DFT results

PrAg5Al7 (space group Imm2) by r²SCAN => density ρ 6.24 g/cm^3, energy relative to the most stable decomposition products 0 meV atom⁻¹, density of states at the Fermi energy 0.26 per eV per atom
NiCeSb (space group F4̄3m) by HSE06 => calculated bandgap 0.62 eV
Bi₂BaO₆ (space group P3̄1m), (21̄1̄2) face by r2SCAN+rVV10 (remark: may be polar) => surface energy γ 0.98 J/m²
C₁₄H₁₂N₄S₂F₂ (space group P1̄) by HSE06+D3 => net magnetization 0.00 μB per atom